DFT results

## SrCuAgSi2 (I-4m2)
DFT-r2SCAN results
interband ε_2 at 3 eV: 11
interband ε_2 at 5 eV: 6.3

## Hf2Ir5Sn (Pbam, #55)
DFT-r2SCAN results
interband ε_2 at 3 eV: 25
interband ε_2 at 5 eV: 12